{"formula": "monoclinic La3GaO", "sg": "C2/m, monoclinic", "case": "neutral V_O defect, 30-site supercell", "xc": "BEEF-vdW", "average DOS within approximately ±0.4 eV of the Fermi level [states/eV per atom]": 1.077}
{"formula": "trigonal CdZn2S3", "sg": "P31m, trigonal", "case": "As_S defect (next to 2 Cd and 2 Zn), 1/18 substitution", "xc": "DD-PBE0", "calculated largest Eg near the Fermi energy [eV]": 1.407, "net spin magnetization integrated over the cell [μB]": 1, "maximum local spin moment [μB]": 0.276}